DFT results

Compound  Space group  System  Method  Remark  Result  observed
anti-CdI2-type Ag2F  -  -  PET-MAD-S 1.6 (machine-learned potential)  -  ΔH_f -0.85 eV per atom  formation enthalpy -211 kJ/mol (298.15 K)
ZrSSe  -  P substitutional on S in a sheet, 1 in 12  GGA-PBEsol  doubtful  substitution energy E_sub 2.27 eV  -
TaNSe  P21/c  (010) surface, 5.7 Å film  PET-OMat-S (machine-learned potential)  -  surface energy 0.63 J m⁻²  -
monoclinic ordered GeS0.2Te0.8  #8  (010) facet, 4.1 Å film  DFT-LDA  -  CBM depth below vacuum 4.16 eV  -
monoclinic ordered Ge2.5Si0.5N4  #6  S substitutional on N (site 2 of 8), 1 in 16  revPBE+D3(BJ)  doubtful: it includes the strain energy of another functional's geometry  substitution energy E_sub 2.67 eV  -
SiGe  Iba2  (100) surface, 6.8 Å film, hydrogen-capped  rSCAN  -  CBM depth below vacuum 3.65 eV  -
B2 KCl  Pm-3m  (110) surface, 10.8 Å film  GGA-PBE  -  surface energy 0.18 J m⁻²  KCl (Fm-3m): mean surface energy 0.11 J/m² (298 K)
orthorhombic InGaAl10As12  #38  -  r²SCAN  -  mean interatomic distance between indium and its 4 nearest neighbouring atoms 2.606 Å  -